(1 0 0)-oriented ZrInAl2 surface in I-4m2, #119, film 4.0 angstroms in thickness
functional: DFT (PBEsol)
surface formation energy: 1.63 J/m^2

ZrGa2 in Cmmm, (010) surface, 19.2 Å film
functional: AM05
remark: doubtful: it includes the strain energy of another functional's geometry
surface formation energy: 1.42 J/m^2

RuCuAl3 in I4mm, (110) surface, 8.8 Å film
functional: DFT (r2SCAN)
surface formation energy: 1.37 J/m^2

(0 1 0)-oriented AgCdInSe3 surface in Cm, #8, film 6.4 angstroms in thickness
functional: DFT (r2SCAN)
surface formation energy: 0.37 J/m^2

(0 0 1)-oriented RbCuTe3 surface in C2/c, #15, film 7.7 angstroms in thickness
functional: vdW-DF3-opt2
remark: doubtful: it includes the strain energy of another functional's geometry
surface formation energy: 0.30 J/m^2

(0 1 0)-oriented BeZn2S3 surface in Imm2, #44, film 21.9 angstroms in thickness
functional: hybrid DFT (HSE06)
surface formation energy: 0.51 J/m^2

(11-20)-oriented Cd3HgS2Se2 surface in R3m, #160, film 6.3 angstroms in thickness
functional: DFT (r2SCAN)
surface formation energy: 0.38 J/m^2

Hf2IrAl3 in P63/mmc, (10-10) surface, 9.0 Å film
functional: DFT-LDA
remark: doubtful: it includes the strain energy of another functional's geometry
surface formation energy: 2.04 J/m^2

(1 1 0)-oriented Mg5NiZn4 surface in P4/mmm, #123, film 9.0 angstroms in thickness
functional: WC
remark: doubtful: it includes the strain energy of another functional's geometry
surface formation energy: 1.12 J/m^2

Hf2ZrNbN4 in I-4m2, (100) surface, 11.2 Å film
functional: HSEsol
remark: doubtful: it includes the strain energy of another functional's geometry
surface formation energy: 1.66 J/m^2

(1 0 0)-oriented SrRhGa surface in P4/nmm, #129, film 8.7 angstroms in thickness
functional: PET-MAD-S 1.6 (machine-learned potential)
surface formation energy: 0.98 J/m^2

(1 0 0)-oriented NbRuNiAl surface in I-4m2, #119, film 8.0 angstroms in thickness
functional: DFT (PBEsol)
surface formation energy: 2.47 J/m^2

(1 1 0)-oriented Pd4AgO8 surface in C2/m, #12, film 15.6 angstroms in thickness
functional: DFT (r2SCAN)
surface formation energy: 0.98 J/m^2

(1 0 0)-oriented LaIrPdGa2 surface in P4/nmm, #129, film 6.4 angstroms in thickness
functional: hybrid DFT (HSE06)
remark: doubtful: it includes the strain energy of another functional's geometry
surface formation energy: 1.16 J/m^2

(1 1 0)-oriented B2 PtAl surface, film 8.6 angstroms in thickness
functional: DFT (r2SCAN)
surface formation energy: 1.06 J/m^2

(1 1 1)-oriented L12 Fe3Ni surface, film 4.0 angstroms in thickness
functional: WC
remark: doubtful: it includes the strain energy of another functional's geometry
surface formation energy: 2.53 J/m^2

(1 0 0)-oriented Sc2Te3 surface in Fddd, #70, film 8.1 angstroms in thickness
functional: hybrid DFT (HSE06)
surface formation energy: 0.66 J/m^2

(1 1 0)-oriented LiTlSe2 surface in I-42d, #122, film 4.2 angstroms in thickness
functional: vdW-DF3-opt1
remark: doubtful: it includes the strain energy of another functional's geometry
surface formation energy: 0.37 J/m^2

(0 1 0)-oriented TaPd6Cu5 surface in Cmmm, #65, film 5.9 angstroms in thickness
functional: PET-OMAD-S (machine-learned potential)
surface formation energy: 1.68 J/m^2

(0 0 1)-oriented ScMnGe surface in P4/nmm, #129, film 13.4 angstroms in thickness
functional: PET-OMat-S (machine-learned potential)
surface formation energy: 0.72 J/m^2

(11-20)-oriented LiBaBi surface in P6_3/mmc, #194, film 7.5 angstroms in thickness
functional: DFT (r2SCAN)
surface formation energy: 0.69 J/m^2

(1 0 0)-oriented Mn2Ge surface in I4/mmm, #139, film 8.8 angstroms in thickness
functional: MACE-MPA-0 (machine-learned potential)
surface formation energy: 1.50 J/m^2

(0 0 1)-oriented CdTe surface in Pmmn, #59, film 13.8 angstroms in thickness
functional: DFT (r2SCAN)
surface formation energy: 0.44 J/m^2

(10-11)-oriented Ag2CuAl2 surface in R-3m, #166, film 9.9 angstroms in thickness
functional: EAM (force field)
surface formation energy: 1.18 J/m^2